DFT results

Task: estimate the r2SCAN+rVV10 with HSE06 band edges result for P6₃/mmc MnAs (101̄1)/Cmcm BaPdS₂ (110) (remark: this method failed a lab check: a barrier's change between two metals on one substrate).
Answer: electron barrier 0.149 eV and hole barrier 1.05 eV